At the PBEsol level, a Se_P center (next to 4 B) in InB3P4 (space group P-4m2) (x_Se = 25%) shows a density of states within about 0.4 eV of the Fermi level of 0.305 states/eV per atom.

At the r2SCAN level, a neutral Si_Ru center (14-fold site) in WRu5Si4 (space group P4/mmm) (calculated in a cell of 40 atoms) shows a density of states within about 0.4 eV of the Fermi level of 0.292 states/eV per atom.

According to SOGGA, La4Pt3Zn (space group Pmm2) has a density of states within about 0.4 eV of the Fermi level of 0.815 states/eV per atom.

At the AM05 level, Zn substituting for Co (9-fold site) in HfCoAl (space group P31m) (1 in 9) shows a density of states within about 0.4 eV of the Fermi level of 0.652 states/eV per atom.

According to TASK, a neutral Pt-on-Al antisite in SrPtAl2 (space group R-3m) (32-atom cell) has a density of states within about 0.4 eV of the Fermi level of 0.424 states/eV per atom.

According to PBEsol+U, a Eu_Sr center in SrCuAl2 (space group R-3m) (on 1 of 8 sublattice sites) has a density of states within about 0.4 eV of the Fermi level of 0.585 states/eV per atom, a spin polarisation near the Fermi level of -0.70 %, a net spin moment of the cell of 8.188 μB and a largest spin moment on one atom of 6.767 μB.

At the MS-B86bl level, a Nb_Ti center (site 1 of 3) in Ti5RuFe4 (space group P4/mmm) (on 1 of 20 sublattice sites) (remark: doubtful) shows a density of states within about 0.4 eV of the Fermi level of 0.417 states/eV per atom.

According to r2SCAN, VNiPd6 (space group P4/mmm) has a density of states within about 0.4 eV of the Fermi level of 1.247 states/eV per atom.

At the HSE12 level, a Bi_Sb center in Ba2Mg4Sn3Sb (space group P-4m2) (on 1 of 4 sublattice sites) (remark: doubtful) shows a density of states within about 0.4 eV of the Fermi level of 0.179 states/eV per atom.

According to HSE06, a Sn_Sb center in Ca6NiSb2 (space group P-62m) (on 1 of 12 sublattice sites) has a density of states within about 0.4 eV of the Fermi level of 0.504 states/eV per atom.

According to PBEsol, an Ag_In center (site 2 of 3) in MgLa2Zn3In4 (space group C222) (on 1 of 12 sublattice sites) has a density of states within about 0.4 eV of the Fermi level of 0.385 states/eV per atom.

At the r²SCAN+SOC level, a neutral V_Ru center (next to 7 Ti and 1 W) in Ti3WRu4 (space group R-3m) (calculated in a cell of 32 atoms) shows a density of states within about 0.4 eV of the Fermi level of 0.746 states/eV per atom.

At the r2SCAN level, Ba3ScHf2O9 (space group P-3m1) shows a density of states within about 0.4 eV of the Fermi level of 0.619 states/eV per atom.

According to r2SCAN, ErIr2Si2 (space group I4/mmm) (remark: doubtful) has a density of states within about 0.4 eV of the Fermi level of 0.626 states/eV per atom.

At the LDA level, a Hf_U center in AuCu3-type UTl3 (on 1 of 8 sublattice sites) shows a density of states within about 0.4 eV of the Fermi level of 1.625 states/eV per atom, a spin polarisation near the Fermi level of 8.11 %, a net spin moment of the cell of 3.494 μB and a largest spin moment on one atom of 2.479 μB.

According to PBEsol, a two-dimensional (2D) nanosheet of Zr2TiTe6 (remark: doubtful) has a density of states within about 0.4 eV of the Fermi level of 0.389 states/eV per atom.

At the r²SCAN+SOC level, a neutral V_Mo center in HfZrMoN3 (space group P-6m2) (calculated in a cell of 48 atoms) shows a density of states within about 0.4 eV of the Fermi level of 0.473 states/eV per atom.

According to HSE06, HfPt9Zn2 (space group P4/mmm) has a density of states within about 0.4 eV of the Fermi level of 0.528 states/eV per atom.

At the LDA level, MnFe5Ni (space group R3m) (remark: doubtful) shows a density of states within about 0.4 eV of the Fermi level of 1.583 states/eV per atom, a spin polarisation near the Fermi level of -18.04 % and a largest spin moment on one atom of 2.451 μB.

According to PBEsol, Li substituting for Pd (10-fold site) in Ca2Pd6Sb (space group C2/m) (1 in 24) has a density of states within about 0.4 eV of the Fermi level of 0.464 states/eV per atom.

According to HSEsol, ZrTi3Au4 (space group P4mm) has a density of states within about 0.4 eV of the Fermi level of 0.391 states/eV per atom.

According to rev-vdW-DF2, a neutral Pd_Bi center in Ca2Pd3Bi (space group R-3m) (calculated in a cell of 24 atoms) has a density of states within about 0.4 eV of the Fermi level of 0.438 states/eV per atom.

According to PBEsol, a neutral Al_C center in Ti8AlC4 (space group C2/m) (calculated in a cell of 26 atoms) (remark: doubtful: it relaxed to a cell whose proportions differ from the given one's by over 8%) has a density of states within about 0.4 eV of the Fermi level of 0.710 states/eV per atom.

At the r²SCAN+rVV10 level, a Co_Fe center in Fe2AlSi (space group P4/mmm) (on 1 of 16 sublattice sites) shows a density of states within about 0.4 eV of the Fermi level of 0.751 states/eV per atom.